gamma-LiFeO2 [I41/amd]
functional: DFT-r2SCAN
highest magnetic moment on any atom: 3.84 μB
μ0M: 0.00 T
E(lowest non-FM order) − E(FM): -234.2 meV per magnetic atom
experiment: ordered moment = 4.5 μB (tetragonal, for Fe, 77 K)

TcMnLa2O6 [P21/c]
functional: r2SCAN+U
highest magnetic moment on any atom: 4.14 μB
μ0M: 0.18 T
E(lowest non-FM order) − E(FM): -77 meV per magnetic atom

YMnAl [P-62m]
functional: DFT-r2SCAN
highest magnetic moment on any atom: 4.10 μB
μ0M: 0.28 T
absolute value of the spin polarization at EF: 31 %
E(lowest non-FM order) − E(FM): -159.3 meV per magnetic atom

MnUO4 [R-3m]
functional: r2SCAN+U
highest magnetic moment on any atom: 4.29 μB
μ0M: 0.00 T
E(lowest non-FM order) − E(FM): -3.3 meV per magnetic atom